Calculated properties

Crystal; Case; Theory; Result
gaseous As(NMe2)3⁺; doublet, cation of: tris(dimethylamino)arsine; ωB97X-D3(BJ); "As-N distance (center to ligand) 1.799 Å; N-As-N angle 104 degrees"
gaseous AsN⁺; doublet, cation of: arsenic mononitride; ωB97X-D3(BJ); As-N distance 1.674 Å
gaseous As(NCO)3⁺; doublet, cation of: tris(isocyanato)arsine; ωB97X-D3(BJ); "As-N distance (center to ligand) 1.762 Å; N-As-N angle 106 degrees"